Simulation summary

When rhodium substituting for zinc in ZnO is calculated with HSE06 (remark: a charge may not be stable), the ZPL position for electron capture by a center of charge +1 is 1.35 eV, the E_rel (e⁻ capture at q = +1) is 1.10 eV, the mean energy of the phonons coupled to electron capture by a center of charge +1 is 62 meV, the Huang–Rhys factor (lower bound) for electron capture in the +1 charge state is 17.7 and the classical nonradiative multiphonon (NMP) barrier for electron capture in charge state +1 is 0.01 eV.

We ran r2SCAN+rVV10 on polar orthorhombic (Pca21) Hf0.5Zr0.5O2 with Ca on 3.12% of the cation sites and compensating vacancies on 1.56% of the O sites ((111) film at +2% biaxial strain, one quasi-random Zr16Hf15CaO63 cell, uniform polarization reversal with oxygen crossing the cation planes, through Pbcm) and found that its mean anion displacement relative to the cations is 0.753 Å and its effective charge of an anion over its travel is -2.02 e.

We ran HSE06 on r2SCAN geometries on an extra Sn atom in organosilicate glass (SiCOH) with CH2 as a quarter of its bridges (charge 0, mean over cells' lowest sites) (remark: not checked against measurements; the glass is a bond-switching model) and found that its dissolution energy with respect to a free Sn atom is -0.94 eV.

We ran r2SCAN-D4//PBE0-D3(BJ) on the gas-phase reaction SnBr4 + H2O → SnBr3(OH) + HBr (remark: not checked against measurements) and found that its reaction enthalpy change, ΔH_rxn (298 K) is 68.5 kJ/mol.

We ran PBEsol on r2SCAN+rVV10 geometries on an antipolar Pbca HfO₂ (001) slab in vacuum (2 cation layers) (Miller indices referred to a 10.0 × 5.2 × 5.0 Å cell, clean surface) (remark: not checked against measurements) and found that its E(parent bulk) − E(monoclinic P21/c bulk) is 42.3 meV per cation.

When the gas-phase protolysis Pt(MeCp)(CH3)3 + HCOOH → Pt(HCOO)(CH3)3 + MeCpH (MeCpH: 1-methylcyclopentadiene) is calculated with r2SCAN-D4//ωB97X-D3(BJ) (remark: the same calculation in ωB97M-V missed its lab check on activation energies; the saddle lies below the separated products), the enthalpy of the singlet transition state relative to the separated reactants at 298 K is 33.1 kJ/mol.

We ran r2SCAN + Landauer transport on C at the Σ7 (321)[-111] symmetric tilt grain boundary in bcc Mo (interstitial, 2.69 solute atoms per nm²) (remark: this method missed its lab check on pure metals' clean boundaries; the solute changed the boundary's structure; may not be converged) and found that its ΔγGB (specific resistance change from the clean GB) is 0.060 fΩ m², its specific resistance (resistance × area) is 0.827 fΩ m², its 1 − T̄ (T̄ = mean electron transmission probability) is 49.6 % and its G/A (Landauer) is 0.6000 ×10¹⁵ S/m².

When gaseous Ni(dmap)2 (dmap: 1-dimethylamino-2-propoxide) is calculated with PBE0-D3(BJ) (remark: a ground state's spin is unsure), the r(Ni–N) between the central atom and the ligand is 1.952 Å, the r(Ni–O) between the central atom and the ligand is 1.834 Å, the IAO charge on the central Ni is 0.96 e and the q_Bader of the central Ni is 1.00 e.

We ran r2SCAN on r2SCAN+rVV10 geometries on a free-standing (110) film of 5 cation layers cut from zinc blende (F-43m) GaN (Miller indices referred to a 4.5 × 4.5 × 4.5 Å cell, clean surface) (remark: not checked against measurements) and found that its surface energy σ (mean of both faces) is 2.04 J/m2, its energy difference ΔE relative to the bulk P63mc wurtzite polymorph is 741.5 meV per cation, its energy of the crystal that it was cut from relative to the bulk wurtzite (P63mc) phase is 13.8 meV per cation and its abs(E_vac(top face) − E_vac(bottom face)) is 0.00 eV.

When BH₃ adsorbed on B-precovered Ir(111) with 21.3 B atoms per nm² (slab area 1.03 × 10⁻¹⁴ cm² per cell) is calculated with optB88-vdW//rev-vdW-DF2 (remark: the same calculation in rev-vdW-DF2 missed its lab check on clean surfaces; the surface itself rearranges; the search may have missed a lower arrangement of the layer), the adsorption energy E_ads (negative = bound) is -2.06 eV and the coverage-induced change in adsorption energy from the clean surface (positive if weaker) is 0.43 eV.

We ran RPBE//r2SCAN+rVV10 on the ligand transfer F* + HCl → Cl* + HF, which hands Cl to a top Si atom (originally bonded to 3 N and 1 F) on β-Si3N4(0001) with 6.0 F and 6.0 NH per nm² (1.50 nm² cell) (remark: r2SCAN+rVV10 missed its lab check on barriers) and found that its energy barrier from the adsorbed state is 2.17 eV, its relative energy of the transition state, with the separated reactants as zero is 2.26 eV, its reverse barrier height referenced to the adsorbed products is 1.49 eV and its overall energy barrier, desorption included (largest energy rise from any state to any later state) is 2.26 eV.

When β-NbPd3 (Pmmn) (r2SCAN structure, axes c < a < b) is calculated with PBEsol, the Fermi velocity averaged over the Fermi surface is 3.74 ×10⁵ m/s.

When wurtzite AlN alloyed with Gd at 33.3% of the cation sites ((0001) film, -2% biaxial strain, one Al₃₂Gd₁₆N₄₈ SQS, lowest-barrier unconstrained switching path found, 48 f.u.) is calculated with LDA (remark: not checked against measurements), the switching barrier Eb is 27.5 meV per formula unit.

We ran transition-state theory with Eckart tunneling on ωB97M-V//ωB97X-D3(BJ) on the formation of Ru(CH₃O)(OH)F₄ from RuOF₄ and CH₃OH via gas-phase addition (remark: not checked against measurements; spin-contaminated; needs a change of spin, so may be far slower; may be far slower at low pressure) and found that its triplet-channel log₁₀[k∞(100 °C)/(cm³ molecule⁻¹ s⁻¹)] is -25.8, its triplet-channel log₁₀[k∞(200 °C)/(cm³ molecule⁻¹ s⁻¹)] is -23.2, its triplet-channel log₁₀[k∞(300 °C)/(cm³ molecule⁻¹ s⁻¹)] is -21.4 and its triplet-channel log₁₀[k∞(400 °C)/(cm³ molecule⁻¹ s⁻¹)] is -20.1.

We ran r2SCAN-D4/SMD//B3LYP-D4 on the wet-etch step in which aqueous F⁻ breaks the Ge-O bond of the SiGe cluster model GeH₂(SiH₃)-OH (microsolvated by 3 extra waters, 1 mol/L etchant, associative route) (remark: this method missed its lab check; the change with temperature is unreliable; rough, as its top isn't a saddle) and found that its common logarithm of the transition-state theory (TST) rate per bond per second in 1 molar etchant at 80 °C is -0.2.

When the reaction SiF4(g) → SiF3* + F* (dissociative adsorption) at the two atoms of one dimer (bare Si and bare Si) on otherwise chlorine-terminated Si(001)-2×1 surface (simulation box cross-sectional area: 2.36 nm2) is calculated with r2SCAN+rVV10 (remark: this method missed its lab check on barriers), the reaction barrier with respect to the adsorbed initial state is 0.40 eV, the energy of the activated complex with the isolated reactants taken as zero is 0.08 eV, the Ea,rev is 1.89 eV and the effective barrier (largest climb from any state to a later one along the reaction path) is 0.40 eV.